tetragonal RhLaBN(001) surface (P4/nmm, #129), 14.9 Å thick film by HSE06 => work function Φ 1.69 eV
Ca2Cu2Ga, (100) film, about 8 Å thick, with Ba for the outermost Ca by HISS => work function Φ 2.22 eV